DFT results

ordered Ba0.5Sr0.5Te in R-3m, #166 (+1.5% [11-20] uniaxial strain) was studied in RS-DDH, where its calculated E_gap equals 2.66 eV.